We ran MS2 on RbAlBr4 (space group P21/c) and found that its calculated band gap is 3.40 eV.

We ran PBEsol on CsKHfF6 (space group P3m1) (with the lattice vectors of CsRbHfF6) and found that its mean distance to the nearest neighbour is 2.199 Å and its mean distance from the K site to its 12 nearest neighbours is 3.168 Å.

We ran PBE on GeY2S4 (space group I-4m2) and found that its formation energy is -1.48 eV per atom.

We ran PBE+U on Ba2CoMnO5 (space group Ima2) and found that its formation energy is -2.34 eV per atom.

When ordered ZnS0.5Se0.5 (space group R3m) is calculated with MACE-MPA-0+D3(BJ) (machine-learned potential), the volume is 21.1 Å³ per atom.

We ran PBEsol on AlMoN2 (space group R-3m) and found that its volume is 9.0 Å³ per atom.

When LaFe2BiO6 (space group R32) is calculated with PET-OMat-S (machine-learned potential) (remark: without LO-TO splitting), the highest zone-center phonon is 657 cm⁻¹.

When rock salt TaC (space group Fm-3m) (at a pressure of 3 GPa) is calculated with PBE, the calculated band gap is 0.00 eV.